- WMo3Te2Se6 (space group P-6m2): r²SCAN+rVV10 bulk modulus B_0 48 GPa